Calculated properties

With DFT-PBEsol, we obtain for BaPd2Cu3 [P6/mmm, hexagonal] a bulk modulus of 102 GPa.

With DFT-PBEsol, we obtain for Zn3HgSe4 [Cm] a bulk modulus of 60 GPa.

With DFT-PBEsol, we obtain for CaMg [Cmmm, orthorhombic] a bulk modulus of 27 GPa.

Calculations on MgAgO2 [Cmmm, orthorhombic] with MACE-MPA-0 (machine-learned potential) yield a bulk modulus of 138 GPa.

Calculations on Ba2MgBi2 [Cmc2_1, orthorhombic] with PET-MAD-S 1.6 (machine-learned potential) yield a bulk modulus of 24 GPa.

With PET-OMAD-S (machine-learned potential), we obtain for Sr2AuAg [P4/mmm] a bulk modulus of 37 GPa.

Calculations on Ag2GaBSSe3 [P1, triclinic] with DFT-PBEsol yield a bulk modulus of 66 GPa.

With PET-MAD-S 1.6 (machine-learned potential), we obtain for ZrTa5Al3C3 [Cm] a bulk modulus of 151 GPa.

Calculations on Ru2CuAg [Pmmm, orthorhombic] with DFT-PBEsol yield a bulk modulus of 205 GPa.

Calculations on Sc4MoAl3 [I4/mmm, tetragonal] with PET-OMat-S (machine-learned potential) yield a bulk modulus of 82 GPa.

With PBEsol+D3, we obtain for Mg2CdHgTe4 [I-4, tetragonal] a bulk modulus of 43 GPa.

With PET-OMat-S (machine-learned potential), we obtain for Mg2AgAl [P6_3/mmc, hexagonal] a bulk modulus of 58 GPa.

With PET-OMat-S (machine-learned potential), we obtain for HgGeSb2 [R-3m, rhombohedral] a bulk modulus of 54 GPa.

With DFT-PBEsol, we obtain for Ir4Tl4AlB [C2/m, monoclinic] a bulk modulus of 140 GPa.

With DFT-r2SCAN, we obtain for La2CuAuZn4Ge2 [Amm2, orthorhombic] a bulk modulus of 88 GPa.

Calculations on Gd2La2O3N [Pm] with SevenNet-l3i5 (machine-learned potential) yield a bulk modulus of 147 GPa.

With DFT-PBEsol, we obtain for Ni3Co4Ge2 [P-3m1] a bulk modulus of 215 GPa.

Calculations on YScCO [P6_3mc, hexagonal] with DFT-HSE06 yield a bulk modulus of 143 GPa.

Calculations on Cs2Na2STe [P4mm] with DFT-PBEsol yield a bulk modulus of 19 GPa.

With DFT-PBEsol, we obtain for Y2SnAlC [P4/mmm, tetragonal] a bulk modulus of 96 GPa.

Calculations on MgMnNi4Au2N2 [I4/mmm] with optPBE-vdW (remark: not the ground state) yield a bulk modulus of 165 GPa.

With PET-OMat-S+D3(BJ) (machine-learned potential), we obtain for PbSi7C8 [R3m, rhombohedral] a bulk modulus of 194 GPa.

With PET-OMAD-S (machine-learned potential), we obtain for Ga4PN3 [Cm] a bulk modulus of 138 GPa.

With PET-MAD-S 1.6 (machine-learned potential), we obtain for AgZnGaSe3 [Cm, monoclinic] a bulk modulus of 55 GPa.

With DFT-r2SCAN, we obtain for CuSnSb [P3m1, trigonal] a bulk modulus of 28 GPa.

Calculations on SrPt2GeAl [I-4m2, tetragonal] with MACE-MPA-0 (machine-learned potential) yield a bulk modulus of 86 GPa.

With PET-OMAD-S (machine-learned potential), we obtain for β-Y2Si2O7 [C2/m, monoclinic] a bulk modulus of 141 GPa. In the lab, Y2Si2O7 (γ, P21/c) shows a bulk modulus of 112 GPa (ceramic).

Calculations on YCuIn [C2/m, monoclinic] with DFT-PBEsol yield a bulk modulus of 82 GPa.

With optB88-vdW, we obtain for CaLiZrIn [F-43m, cubic] a bulk modulus of 50 GPa.

Calculations on Ti2MoCN2 [I4/mmm, tetragonal] with PET-OMAD-S (machine-learned potential) yield a bulk modulus of 262 GPa.

Calculations on Cd2SnS2Te [P3m1, trigonal] with PET-MAD-S 1.6 (machine-learned potential) yield a bulk modulus of 56 GPa.

Calculations on CuAgAl2S2Se2 [P1] with DFT-PBEsol yield a bulk modulus of 74 GPa.